Simulation summary

Formula & Space group & Functional & Remark & Ratio of bulk modulus to shear modulus & Longitudinal speed of sound [km/s] & v$_{t}$ [km/s] & Mean sound velocity v$_{m}$ [km/s] & Characteristic Debye temperature Θ [K] & Minimum lattice thermal conductivity κ$_{min}$ [W/m·K] \\
\hline
Hf1 Mo8 Zr3 & #160 & DFT-r2SCAN & metallic, and in good metals electrons carry most of the heat & 3.13 & 5.53 & 2.62 & 2.94 & 333 & 0.87 \\
Ga2 Nb1 Ti3 & #164 & DFT-r2SCAN & metallic, and in good metals electrons carry most of the heat & 1.81 & 6.08 & 3.43 & 3.82 & 450 & 1.1 \\
La1 Y2 & #164 & DFT-r2SCAN & metallic, and in good metals electrons carry most of the heat & 1.58 & 3.49 & 2.05 & 2.27 & 207 & 0.39 \\
Ag1 In1 Mg2 Se4 & #121 & r²SCAN+rVV10 & - & 3.57 & 3.96 & 1.79 & 2.02 & 201 & 0.47 \\
Cr1 Cu1 F7 Na2 & #62 & r²SCAN+U & - & 1.72 & 5.06 & 2.89 & 3.21 & 413 & 1.1 \\
Si1 Ta2 Ti1 & #63 & DFT-r2SCAN & metallic, and in good metals electrons carry most of the heat & 2.65 & 5.00 & 2.51 & 2.81 & 327 & 0.85 \\
Pd7 Sr3 Zn2 & #166 & DFT-r2SCAN & metallic, and in good metals electrons carry most of the heat & 2.49 & 4.22 & 2.16 & 2.42 & 268 & 0.66 \\
Cr3 Ir12 Mn1 & #123 & DFT-r2SCAN & metallic, and in good metals electrons carry most of the heat & 1.48 & 5.58 & 3.33 & 3.68 & 457 & 1.2 \\
Ni2 Sn1 Y2 & #65 & DFT-r2SCAN & metallic, and in good metals electrons carry most of the heat & 2.60 & 4.47 & 2.26 & 2.53 & 277 & 0.67 \\
FeAlTiO5 & Cmc21 & r²SCAN+U & - & 2.30 & 8.85 & 4.64 & 5.19 & 699 & 2.1 \\
Ca7 Mn5 O23 Sr1 Ti3 & #1 & r²SCAN+U & metallic, and in good metals electrons carry most of the heat & 1.96 & 8.03 & 4.42 & 4.93 & 655 & 1.9 \\
RbBa2(N3)5 & P2/c & DFT-r2SCAN & - & 2.41 & 3.94 & 2.04 & 2.28 & 269 & 0.70 \\
Au1 Sb4 Y2 & #115 & r²SCAN+rVV10 & metallic, and in good metals electrons carry most of the heat & 2.34 & 3.88 & 2.02 & 2.26 & 227 & 0.50 \\
As4 Sc2 Y1 Zr1 & #10 & DFT-r2SCAN & metallic, and in good metals electrons carry most of the heat & 1.49 & 5.76 & 3.43 & 3.80 & 408 & 0.91 \\
Al1 Fe1 Pt2 & #139 & DFT-r2SCAN & metallic, and in good metals electrons carry most of the heat & 2.45 & 4.86 & 2.50 & 2.80 & 345 & 0.94 \\
C2 Hf1 Sn2 Ti3 & #156 & DFT-r2SCAN & metallic, and in good metals electrons carry most of the heat & 1.49 & 5.92 & 3.52 & 3.90 & 466 & 1.2 \\
NiRuRh2 & P4/mmm & DFT-r2SCAN & metallic, and in good metals electrons carry most of the heat & 1.72 & 6.38 & 3.65 & 4.06 & 514 & 1.4 \\
Ir1 La1 O3 & #62 & DFT-r2SCAN & - & 3.69 & 5.27 & 2.35 & 2.65 & 338 & 1.0 \\
NiScO(BO3) & Pmc21 & r²SCAN+U & - & 2.41 & 7.79 & 4.03 & 4.51 & 620 & 1.9 \\
BaSr2Pd & Cmcm & r²SCAN+rVV10 & metallic, and in good metals electrons carry most of the heat & 2.03 & 2.60 & 1.42 & 1.58 & 137 & 0.25 \\
Al3 Co2 Ir1 & #123 & DFT-r2SCAN & metallic, and in good metals electrons carry most of the heat & 1.52 & 6.56 & 3.88 & 4.30 & 557 & 1.5 \\
Ca2CoAlO5 & P1 & r²SCAN+U & - & 2.02 & 7.72 & 4.22 & 4.71 & 616 & 1.7 \\
Co2 Fe1 O4 & #74 & r²SCAN+U & - & 2.50 & 7.16 & 3.66 & 4.10 & 564 & 1.7 \\
In4 Pt3 Rh1 Sr2 & #115 & DFT-r2SCAN & metallic, and in good metals electrons carry most of the heat & 5.01 & 3.46 & 1.37 & 1.56 & 163 & 0.43 \\